First-principles data

Q: What does SCAN+rVV10 give for S-site P (site 2 of 5) in Ge2 S5 Se5 Sn3 (space group P1, no. 1) (1 in 10)?
A: The calculated gap between filled and empty levels is 0.000 eV.

Task: estimate the DD-RSH-CAM result for Lu-site Pb (7-fold site) in Lu3 O7 Ta1 (space group C2221, no. 20) (1 in 12).
Answer: calculated gap between filled and empty levels 2.345 eV, net spin moment of the cell 1 μB and largest spin moment on one atom 0.268 μB

Q: What does HSE06 hybrid DFT give for Sr-site vanadium in strontium tungstate (space group C2/c, no. 15) (1 in 4)?
A: The calculated gap between filled and empty levels is 3.364 eV, the net spin moment of the cell is 3 μB and the largest spin moment on one atom is 2.410 μB.

Task: estimate the HSE06 hybrid DFT result for Al-site Ge (site 2 of 3) in Al5 As6 In1 (space group P-4m2, no. 115) (20% Ge).
Answer: calculated gap between filled and empty levels 0.000 eV